Calculated properties

Compound & Symmetry & Method & Mean interband ε″ (800–2500 nm) \\
\hline
Al7Au3Sm & R-3c, #167 & DFT-r2SCAN & 25 \\